Calculated properties

compound, symmetry, method, remark, highest zone-center phonon frequency [cm-1]
RuTi2V2, "R-3m, #166", r2SCAN, without LO-TO splitting, 301